DFT results

## uncharged aqueous species [Te(C3H3O4)(OH)3], seesaw, singlet, ligand bound by 1 carboxyl O, protonated at carboxyl O; ligand, in any protonation state: malonate
B3LYP-D4/C-PCM with no outer waters results
bond length from Te to the ligand's carboxyl O: 2.354 Å
shortest bond length from Te to hydroxide: 1.943 Å
longest bond length from Te to hydroxide: 1.973 Å